According to rev-vdW-DF2, the band of the C-C stretch of CH bonded to two C and Ir (mixed with the scissor of CH2 bonded to two C; bend of CH bonded to two C and Ir; one mode per cell) at the reacting site after the step O-H* + Ir(MeCp)(chd) → O-Ir(chd)* + MeCpH (chd = 1,3-cyclohexadiene) on (101) surface of α-cristobalite SiO2 with 4.9 Q³ silanols/nm² (1.6 nm² cell) (remark: not checked against measurements; the product may have lower forms) has an IR band intensity per simulation cell (electric field along the surface normal) of 0.9 km/mol.